formula, space group, functional, result
Be3Mg2K2F12, P213, r²SCAN shifted to the HSE06 gap, refractive index at long wavelengths 1.35; electronic permittivity 1.83; refractive index at 589 nm 1.36; Abbe number 130; onset of direct absorption at 1 per μm 9.89 eV; computed onset above band gap 0.42 eV
Ca2Zn2In3, Cmcm, r²SCAN, mean Bader charge (Ca) 1.38 e; mean Bader charge (Zn) -0.29 e; mean Bader charge (In) -0.72 e
NpNiCeO6, P-31c, r²SCAN+U, energy above hull 51 meV/atom; density 7.33 g/cm³
lanarkite (Pb2O5S), -, r²SCAN, mean Bader charge (Pb) 1.46 e; mean Bader charge (S) 4.05 e; mean Bader charge (O) -1.39 e